Calculated properties

murdochite-type Cu6PbO8 / r2SCAN+U / E_f -0.8 eV/atom
tetragonal PtCoBaO4 (P4/mbm, tetragonal) / r2SCAN+U / E_f -1.4 eV/atom
monoclinic Ge2MoS7 (C2, monoclinic) / r2SCAN+rVV10 / E_f -0.5 eV/atom
tetragonal RhCo3Si2 (P4/nmm, tetragonal) / r²SCAN / E_f -0.4 eV/atom
YGa(BO3)2 (C2) / r2SCAN+rVV10 / E_f -2.8 eV/atom
rhombohedral Ga3SbTe3 (R3m, rhombohedral) / r2SCAN+rVV10 / E_f -0.3 eV/atom
Nb3MnP4 (Pmm2) / r2SCAN+rVV10 / E_f -0.9 eV/atom
rhombohedral Sn3SbAs (R-3m, rhombohedral), non-spin-polarized / r2SCAN+rVV10 / E_f 0.0 eV/atom
orthorhombic Ru2CaSi (Pmma, orthorhombic) / r²SCAN / E_f -0.2 eV/atom
orthorhombic CoTiB4 (Cmmm, orthorhombic) / r²SCAN / E_f -0.5 eV/atom
trigonal Bi4B18SeS17 (P-3m1, trigonal) / r2SCAN+rVV10 / E_f -0.4 eV/atom
monoclinic Na21CaZr12O37N (Cm, monoclinic) / HSE / E_f -2.6 eV/atom
Sn2SiO4 (P-1) / r2SCAN+rVV10 / E_f -2.1 eV/atom
monoclinic NiSr3O5 (C2/c, monoclinic) / r2SCAN+U / E_f -2.4 eV/atom
rhombohedral NbLiN2 (R-3m, rhombohedral) / SCAN / E_f -1.1 eV/atom
monoclinic V2O3 (P2_1/c, monoclinic) / r2SCAN+U / E_f -2.5 eV/atom; vs measured: V2O3 (karelianite, R-3c): formation enthalpy -1226 kJ/mol (298 K)